Calculated properties

When tetragonal FeMn3 (P4/mmm, no. 123) is calculated with DFT-r2SCAN, the net magnetic moment μ is 1.24 Bohr magnetons per atom.
When triclinic C22H20Mn2N4O12P2 (P-1, no. 2) is calculated with r2SCAN+rVV10, the net magnetic moment μ is 0.00 Bohr magnetons per atom.
When MnPd3Pt2 (Cmmm) is calculated with DFT-r2SCAN, the net magnetic moment μ is 0.00 Bohr magnetons per atom.
We ran DFT-r2SCAN on VPtSi (Pnma) and found that its net magnetic moment μ is 0.00 Bohr magnetons per atom.